Compound & Symmetry & Method & Density of states at the Fermi energy [per eV per atom] \\
\hline
Cs$_3$NaTi$_2$Cl$_9$ & No. 12 & r2SCAN+U+rVV10 & 0.19 \\
La$_6$Ag$_5$ & No. 71 & DFT-r2SCAN & 1.11 \\
Sb$_3$As & No. 166 & r2SCAN+rVV10 & 0.35 \\
V$_2$FePt$_2$ & No. 12 & DFT-r2SCAN & 0.88 \\
Y$_8$Pd$_2$Ag & No. 12 & DFT-r2SCAN & 0.99 \\
ThPu$_2$C$_2$ & No. 166 & DFT-r2SCAN & 1.34 \\
Pd$_4$Au$_2$Al & No. 1 & DFT-r2SCAN & 0.34 \\
La$_2$Pd$_2$SiP & No. 187 & DFT-r2SCAN & 0.38 \\
TmPd2Si2 & I4/mmm, No. 139 & DFT-r2SCAN & 0.42 \\
Zr$_5$Rh$_3$ & No. 193 & DFT-r2SCAN & 0.84 \\
U$_3$Hf$_2$ZrN$_6$ & No. 12 & DFT-r2SCAN & 0.35 \\
Zr2Pd3Cu & P4mm & DFT-r2SCAN & 0.30 \\